We ran DFT (PBEsol) on LiGaSSe in No. 24 (remark: without LO-TO splitting) and found that its highest optical phonon frequency at Γ is 372 1/cm.
We ran r²SCAN+D3(BJ) on Hf3SSe2Te3 in No. 156 (remark: without LO-TO splitting) and found that its highest optical phonon frequency at Γ is 282 1/cm.